Compound & Symmetry & Case & Theory & Surface energy [J/m2] \\
\hline
Al12Co(001) surface & Im-3 & 3.7 Å film & MACE-MPA-0 (machine-learned potential) & 1.03 \\